Calculated properties

Task: estimate the r2SCAN+rVV10 result for R32 Ni3S2(01-12) on Fm-3m LuN(100).
Answer: shortest distance across 1.85 Å and interface dipole 1.84 eV

Task: estimate the r2SCAN+rVV10 result for P4/mmm MnAl(001) on P63/mmc MgMoN2(10-12).
Answer: shortest distance across 1.96 Å and interface dipole -0.748 eV